DFT results

the gas-phase oxidative addition Cu(acac) + SiH2Cl2 → Cu(SiH2Cl)(acac)Cl, acac: acetylacetonate by ωB97X-D3(BJ) (remark: a species has a lower, rearranged form; a species is a high-lying triplet, not what would really form) -> Hirshfeld charge on Cu in the product 0.57 e